r2SCAN+U run on V2MgO6 (space group Pbca, orthorhombic), element: V finished: electric field gradient Vzz at the V site = -4.54 10²¹ V/m², EFG asymmetry parameter η at V = 0.27, ⁵¹V NQCC = 5.71 MHz, highest ν_NQR(⁵¹V) = 1.21 MHz